First-principles data

Within r2SCAN, YNi4Si (space group Cmmm) is found to have a V/N of 13.3 Å^3/atom.

the junction between GeSn (Sn content 6.25%) and GaAsSb (Sb content 12.5%) (substrate: GaAs(110)) was studied in HSE06 + SOC (remark: this method failed a lab check: barrier for electrons), where its conduction-band edge of the second layer above that of the first layer equals 0.0857 eV.

Within r2SCAN+rVV10, 6H SiC (10-10) covered by Fm-3m TaC (100) is found to have a minimum interfacial distance of 1.91 Å and a dipole potential step across the interface of -1.43 eV.

the ZrSiSe/monolayer GaSe junction was studied in r2SCAN+rVV10, where its unrelaxed work of adhesion equals 0.244 J m-2, its interfacial spacing equals 3.46 Å, its contact work function equals 4.96 eV and its shift of the vacuum level caused by the 2D overlayer equals -0.0353 eV.

Pm-3m SmRh (100) covered by Pnnm NiSb₂ (010) was studied in r2SCAN+rVV10, where its ideal work of separation equals 2.96 J m-2, its minimum interfacial distance equals 2.55 Å and its contact potential difference (CPD) equals 0.544 eV.

Within r2SCAN+rVV10 with HSE06 band edges, Fd-3m Si (110) covered by P4/nmm NaMgAs (101), coincidence cell 3 is found to have a valence-band edge of the film above that of the substrate of 0.249 eV and a conduction-band edge of the film above that of the substrate of 0.889 eV.

a Pnma Ir₂Si (010) contact to P3₂21 SiO₂ (10-10) was studied in r2SCAN+rVV10 with HSE06 band edges (remark: this method failed a lab check: a barrier's change between two metals on one substrate), where its Schottky barrier to the conduction band equals 3.86 eV and its Schottky barrier to the valence band equals 4.00 eV.

F-43m GaAs (110) covered by R-3m KTbS₂ (10-14) was studied in r2SCAN+rVV10 with HSE06 band edges (remark: 4f levels left out), where its valence-band edge of the film above that of the substrate equals -1.50 eV and its conduction-band edge of the film above that of the substrate equals 0.337 eV.